Computed values

With r2SCAN meta-GGA, we obtain for an O atom (bonded to 1 In, 1 Ga and 1 Zn; 3.04 Å from the defect) at an O vacancy holding two H (charge +2; as one H on metal and a hydroxyl; the missing O was bonded to 1 In, 1 Ga and 1 Zn; nearest metals Zn at 1.9 Å, Ga at 2.1 Å, In at 2.9 Å, Ga at 3.3 Å and Ga at 3.3 Å) in amorphous mixed oxide of indium, gallium and zinc in the atomic proportions 1:2:1 (remark: such values missed their lab check; a learned potential made the glass) a quadrupole coupling C_Q of ¹⁷O of 5.96 MHz and a field-gradient asymmetry η of 0.58.

With HSE06 on r2SCAN geometries, we obtain for an O atom (bonded to 4 In; 3.91 Å from the defect) at an O vacancy (charge +2; the missing O was bonded to 3 In and 1 Zn; nearest metals Zn at 2.1 Å, In at 2.4 Å, In at 2.5 Å, In at 2.6 Å and In at 3.1 Å) in amorphous indium zinc oxide with an atomic In:Zn ratio of 5:1 (remark: such values missed their lab check; a learned potential made the glass; the sign means little, as η is near 1) a quadrupole coupling C_Q of ¹⁷O of 1.23 MHz.

With r2SCAN meta-GGA, we obtain for an O atom (bonded to 3 Ga; to 2 Ga without the defect; 2.98 Å from the defect) at interstitial H (charge -1; as H on metal; nearest metals Ga at 1.6 Å, In at 2.5 Å, Ga at 2.7 Å, Ga at 2.8 Å and In at 3.5 Å) in amorphous indium gallium oxide with an atomic In:Ga ratio of 1:2 (remark: such values missed their lab check; a learned potential made the glass; usually not the lowest form at this charge; includes a lasting rearrangement of the glass) a quadrupole coupling C_Q of ¹⁷O of 5.15 MHz and a field-gradient asymmetry η of 0.77.

With r2SCAN meta-GGA, we obtain for an O atom (bonded to 2 In and 1 Zn; 2.39 Å from the defect) at an O vacancy holding one H (charge -1; as H on metal; the missing O was bonded to 4 In; nearest metals In at 1.8 Å, In at 2.1 Å, In at 2.5 Å, In at 2.5 Å and Ga at 3.4 Å) in amorphous mixed oxide of indium, gallium and zinc in the atomic proportions 4:1:1 (remark: such values missed their lab check; a learned potential made the glass; it may ionize in a larger cell; metals trap two of the electrons, and in HSE06 such forms are almost never as stable as charge +1) a quadrupole coupling C_Q of ¹⁷O of 5.58 MHz and a field-gradient asymmetry η of 0.72.

With HSE06 on r2SCAN geometries, we obtain for an O atom (bonded to 1 Ga and 2 Zn; 2.89 Å from the defect) at an O vacancy with one H 2.2 Å away (charge -1; as H on metal; the missing O was bonded to 2 Ga and 2 Zn; the metals nearest to the vacant site are Ga at 1.4 Å, Ga at 1.6 Å, Zn at 2.1 Å, Zn at 2.6 Å and Zn at 2.7 Å) in amorphous gallium zinc oxide with an atomic Ga:Zn ratio of 1:1 (remark: such values missed their lab check; a learned potential made the glass; metals trap two of the electrons) a quadrupole coupling C_Q of ¹⁷O of -4.41 MHz.

With r2SCAN meta-GGA, we obtain for an O atom (bonded to 3 Ga; to 2 Ga without the defect; 2.45 Å from the defect) at interstitial H (charge -1; as H on metal; nearest metals Ga at 1.6 Å, Ga at 2.3 Å, Ga at 2.4 Å, Ga at 2.9 Å and In at 3.2 Å) in amorphous In-Ga oxide (In:Ga = 1:5) (remark: such values missed their lab check; a learned potential made the glass; usually not the lowest form at this charge) a quadrupole coupling C_Q of ¹⁷O of 6.10 MHz and a field-gradient asymmetry η of 0.81.

With HSE06 on r2SCAN geometries, we obtain for an O atom (bonded to 3 Ga at 1.86 to 1.90 Å) (the lower in coupling of 2 such) in amorphous gallium zinc oxide with an atomic Ga:Zn ratio of 2:1 (pristine structure from quench run 6) (remark: such values missed their lab check; a learned potential made the glass) a quadrupole coupling C_Q of ¹⁷O of 5.56 MHz.

Calculations on an O atom (bonded to 3 Ga; 2.38 Å from the defect) at an O vacancy holding one H (charge -1; as H on metal; the missing O was bonded to 3 Ga; nearest metals Ga at 1.5 Å, Ga at 1.7 Å, Ga at 2.0 Å, Ga at 3.1 Å and Ga at 3.3 Å) in amorphous Ga$_{2}$O$_{3}$ (a-Ga$_{2}$O$_{3}$) with HSE06 on r2SCAN geometries (remark: such values missed their lab check; a learned potential made the glass; metals trap two of the electrons) yield a quadrupole coupling C_Q of ¹⁷O of 5.65 MHz.

With r2SCAN meta-GGA, we obtain for an O atom (bonded to 3 Ga; 3.78 Å from the defect) at an O vacancy (charge +2; the missing O was bonded to 2 Ga and 1 Zn; nearest metals Ga at 2.1 Å, Ga at 2.5 Å, Zn at 2.6 Å, Ga at 2.9 Å and Ga at 3.3 Å) in amorphous gallium zinc oxide with an atomic Ga:Zn ratio of 5:1 (remark: such values missed their lab check; a learned potential made the glass; includes a lasting rearrangement of the glass; the sign means little, as η is near 1) a quadrupole coupling C_Q of ¹⁷O of 4.20 MHz and a field-gradient asymmetry η of 0.97.

With LAK on r2SCAN geometries, we obtain for an O atom (bonded to 1 In, 1 Ga and 2 Zn; 2.39 Å from the defect) at an O vacancy with one H 2.4 Å away (charge -1; as H on metal; the missing O was bonded to 2 In, 1 Ga and 1 Zn; the metals nearest to the vacant site are In at 1.7 Å, Ga at 1.9 Å, Zn at 2.3 Å, In at 2.6 Å and Zn at 3.4 Å) in amorphous mixed oxide of indium, gallium and zinc in the atomic proportions 1:3:6 (remark: such values missed their lab check; a learned potential made the glass; it may ionize in a larger cell; metals trap two of the electrons, and in HSE06 such forms are almost never as stable as charge +1; the sign means little, as η is near 1) a quadrupole coupling C_Q of ¹⁷O of 1.14 MHz.

With HSE06 on r2SCAN geometries, we obtain for an O atom (bonded to 1 In and 2 Ga; 3.54 Å from the defect) at an O vacancy with one H 4.3 Å away (charge -1; as H on metal; the missing O was bonded to 1 In and 2 Ga; the metals nearest to the vacant site are Ga at 1.6 Å, Ga at 1.7 Å, In at 1.8 Å, Ga at 2.7 Å and Ga at 4.2 Å) in amorphous In-Ga oxide (In:Ga = 1:1) (remark: such values missed their lab check; a learned potential made the glass; metals trap two of the electrons, and in HSE06 such forms are almost never as stable as charge +1) a quadrupole coupling C_Q of ¹⁷O of 5.88 MHz.

Calculations on an O atom (bonded to 2 In and 1 Ga at 1.85 to 2.08 Å) in amorphous In-Ga oxide (In:Ga = 2:1) (defect-free, quenched sample 3) with HSE06 on r2SCAN geometries (remark: such values missed their lab check; a learned potential made the glass) yield a quadrupole coupling C_Q of ¹⁷O of 5.63 MHz.

Calculations on an O atom (bonded to 4 In; 3.28 Å from the defect) at an O vacancy holding one H (charge +1; as H on metal; the missing O was bonded to 3 In and 1 Ga; nearest metals In at 2.0 Å, In at 2.1 Å, Ga at 2.1 Å, In at 2.7 Å and Ga at 3.7 Å) in amorphous indium gallium oxide with an atomic In:Ga ratio of 3:1 with HSE06 on r2SCAN geometries (remark: such values missed their lab check; a learned potential made the glass) yield a quadrupole coupling C_Q of ¹⁷O of -3.48 MHz.

With HSE06 on r2SCAN geometries, we obtain for an O atom (bonded to 2 In, 1 Ga and 1 Zn; 3.09 Å from the defect) at an O vacancy (charge +2; the missing O was bonded to 3 In and 1 Ga; nearest metals In at 2.4 Å, In at 2.5 Å, Ga at 2.6 Å, In at 2.8 Å and Zn at 3.4 Å) in amorphous mixed oxide of indium, gallium and zinc in the atomic proportions 5:1:6 (remark: such values missed their lab check; a learned potential made the glass; the sign means little, as η is near 1) a quadrupole coupling C_Q of ¹⁷O of 3.47 MHz.

Calculations on an O atom (bonded to 3 In and 1 Zn; 3.48 Å from the defect) at an O vacancy with one H 3.5 Å away (charge -1; as H on metal; the missing O was bonded to 3 In and 1 Ga; the metals nearest to the vacant site are In at 1.6 Å, In at 1.8 Å, In at 2.2 Å, Zn at 3.5 Å and Ga at 3.6 Å) in amorphous InGaZnO$_{4}$ (a-InGaZnO$_{4}$) with LAK on r2SCAN geometries (remark: such values missed their lab check; a learned potential made the glass; metals trap two of the electrons, and in HSE06 such forms are almost never as stable as charge +1) yield a quadrupole coupling C_Q of ¹⁷O of 1.73 MHz.

Calculations on an O atom (bonded to 3 In and 1 Zn; 3.62 Å from the defect) at an O vacancy holding two H (charge 0; as two H on metals; the missing O was bonded to 2 Ga and 1 Zn; nearest metals Ga at 1.6 Å, Ga at 2.1 Å, Zn at 2.1 Å, Ga at 3.2 Å and In at 3.5 Å) in amorphous In-Ga-Zn oxide (In:Ga:Zn = 10:1:1) with LAK on r2SCAN geometries (remark: such values missed their lab check; a learned potential made the glass; includes a lasting rearrangement of the glass) yield a quadrupole coupling C_Q of ¹⁷O of 1.37 MHz.

Calculations on an O atom (bonded to 5 Zn; to 4 Zn without the defect; 3.86 Å from the defect) at an O vacancy (charge +2; the missing O was bonded to 1 In and 3 Zn; nearest metals Zn at 2.1 Å, Zn at 2.1 Å, In at 2.5 Å, Zn at 2.8 Å and In at 3.3 Å) in amorphous indium zinc oxide with an atomic In:Zn ratio of 1:3 with r2SCAN meta-GGA (remark: such values missed their lab check; a learned potential made the glass) yield a quadrupole coupling C_Q of ¹⁷O of 2.54 MHz and a field-gradient asymmetry η of 0.76.

With r2SCAN meta-GGA, we obtain for an O atom (bonded to 4 Zn; 2.99 Å from the defect) at an O vacancy with one H 2.1 Å away (charge -1; as H on metal; the missing O was bonded to 1 Ga and 2 Zn; the metals nearest to the vacant site are Ga at 1.4 Å, Zn at 1.7 Å, Zn at 1.7 Å, Zn at 2.9 Å and Ga at 3.2 Å) in amorphous gallium zinc oxide with an atomic Ga:Zn ratio of 1:5 (remark: such values missed their lab check; a learned potential made the glass; metals trap two of the electrons, and in HSE06 such forms are almost never as stable as charge +1) a quadrupole coupling C_Q of ¹⁷O of -1.73 MHz and a field-gradient asymmetry η of 0.25.

Calculations on an O atom (bonded to 1 In, 1 Ga and 2 Zn at 1.91 to 2.33 Å) in amorphous mixed oxide of indium, gallium and zinc in the atomic proportions 2:1:2 (pristine structure from quench run 5) with HSE06 on r2SCAN geometries (remark: such values missed their lab check; a learned potential made the glass) yield a quadrupole coupling C_Q of ¹⁷O of 1.95 MHz.

Calculations on an O atom (bonded to 2 In and 2 Zn; to 3 In and 2 Zn without the defect; 3.00 Å from the defect) at an O vacancy holding one H (charge -1; as H on metal; the missing O was bonded to 3 In; nearest metals In at 1.7 Å, In at 2.3 Å, In at 2.5 Å, In at 3.0 Å and In at 3.0 Å) in amorphous indium zinc oxide with an atomic In:Zn ratio of 2:1 with LAK on r2SCAN geometries (remark: such values missed their lab check; a learned potential made the glass; the structure isn't a minimum in HSE06; it may ionize in a larger cell; metals trap two of the electrons, and in HSE06 such forms are almost never as stable as charge +1) yield a quadrupole coupling C_Q of ¹⁷O of 4.05 MHz.

Calculations on an O atom (bonded to 1 Ga and 3 Zn; 2.77 Å from the defect) at interstitial H (charge -1; as H on metal; nearest metals In at 1.8 Å, Ga at 1.9 Å, Zn at 2.5 Å, Zn at 3.2 Å and In at 3.3 Å) in amorphous mixed oxide of indium, gallium and zinc in the atomic proportions 2:1:3 with LAK on r2SCAN geometries (remark: such values missed their lab check; a learned potential made the glass; usually not the lowest form at this charge; includes a lasting rearrangement of the glass) yield a quadrupole coupling C_Q of ¹⁷O of 2.55 MHz.

Calculations on an O atom (bonded to 3 In and 1 Zn at 2.03 to 2.26 Å) in amorphous In-Ga-Zn oxide (In:Ga:Zn = 3:1:1) (defect-free, quenched sample 6) with r2SCAN meta-GGA (remark: such values missed their lab check; a learned potential made the glass) yield a quadrupole coupling C_Q of ¹⁷O of 2.53 MHz and a field-gradient asymmetry η of 0.61.

With HSE06 on r2SCAN geometries, we obtain for an O atom (bonded to 4 Zn; 3.49 Å from the defect) at an O vacancy holding one H (charge +1; as H on metal; the missing O was bonded to 1 In and 3 Zn; nearest metals Zn at 1.9 Å, Zn at 1.9 Å, In at 2.4 Å, Zn at 2.8 Å and In at 3.0 Å) in amorphous indium zinc oxide with an atomic In:Zn ratio of 1:2 (remark: such values missed their lab check; a learned potential made the glass; includes a lasting rearrangement of the glass) a quadrupole coupling C_Q of ¹⁷O of -1.69 MHz.

With r2SCAN meta-GGA, we obtain for an O atom (bonded to 3 In and 1 Zn; to 4 In and 1 Zn without the defect; 3.67 Å from the defect) at interstitial H (charge +1; as a hydroxyl; nearest metals Ga at 2.3 Å, In at 2.7 Å, In at 2.7 Å, In at 2.9 Å and In at 2.9 Å) in amorphous In-Ga-Zn oxide (In:Ga:Zn = 3:1:2) (remark: such values missed their lab check; a learned potential made the glass; includes a lasting rearrangement of the glass) a quadrupole coupling C_Q of ¹⁷O of 2.51 MHz and a field-gradient asymmetry η of 0.47.